Simulation summary

Calculations on WC-type RuB with r²SCAN yield a shear modulus of 193 GPa and a Young's modulus of 484 GPa. With r²SCAN, we obtain for CsNaCaI₃Br (No. 62) a shear modulus of 6 GPa and a Young's modulus of 16 GPa.